Crystal	Space group	Case	expt.	Method	Remark	Calculated band gap [eV]
trigonal GaIn3TeSe3	P3m1, No. 156	P = 2 GPa	-	PBE+D3(BJ)	doubtful: the gap is so narrow that the bands may be crossed or inverted	0.10
rhombohedral ordered Ge0.7Si0.3	R3m, No. 160	uniaxial strain ∥ [0001]: +1.5%	-	GFN1-xTB (tight binding)	-	0.15
CuPt-ordered InGaSb2	R3m	-	Ga0.5In0.5Sb (alloy, F-43m): band gap 0.34 eV	optB88-vdW	-	0.00
cubic perovskite calcium hafnate	Pm-3m, No. 221	-	-	HSE06@PBE	-	5.36
orthorhombic ordered NiGe0.5Si0.5	Pmc2_1, No. 26	+3% equibiaxial strain in (010)	-	revPBE	-	0.00
alpha-quartz silica	P3_221, No. 154	-	band gap 9.0 eV (quartz, approximate)	mBJ	-	8.42
rhombohedral AlGaAsSb	R3m, No. 160	-	-	DFT (r2SCAN)	-	0.73
ordered W0.5Mo0.5S2	-	sheet	-	RPBE	-	1.61